First-principles data

monoclinic Ti4V2Ge3C3 (space group C2/c) by r2SCAN => nearest-neighbour V–C distance 2.04 Å, nearest-neighbour Ti–C distance 2.12 Å, nearest-neighbour V–Ge distance 2.66 Å